First-principles data

According to BEEF-vdW, on RPBE's structures, the β-RhBi2(100) surface has an adsorption energy of OH by BEEF-vdW of 0.63 eV, an adsorption energy of OOH by BEEF-vdW of 3.72 eV and an adsorption energy of OH less that of OOH by BEEF-vdW of -3.09 eV.

According to BEEF-vdW, on RPBE's structures, the Ti17Ta3PtAu11C16(001) surface in Cm has an adsorption energy of OH by BEEF-vdW of 0.64 eV.

At the BEEF-vdW, on RPBE's structures level, the Pd6GaO8(111) surface in Fm-3m (slab: large) shows an adsorption energy of OH by BEEF-vdW of 0.44 eV, an adsorption energy of OOH by BEEF-vdW of 3.17 eV and an adsorption energy of OH less that of OOH by BEEF-vdW of -2.73 eV.

At the BEEF-vdW, on RPBE's structures level, the (111) surface of Pt6GaO8 in Fm-3m (slab: large) shows an adsorption energy of OH by BEEF-vdW of -0.05 eV.